First-principles data

Crystal, System, Functional, Remark, Result
isolated neutral N–Ge diatomic system, "lowest electronic state found, spin-unrestricted", scalar-relativistic r2SCAN, -, net number of unpaired spins (1.5 Å apart) 1
isolated neutral V–Rh diatomic system, "lowest electronic state found, spin-unrestricted", scalar-relativistic ωB97M-V, unlike r2SCAN's, net number of unpaired spins (0.6 Å apart) 2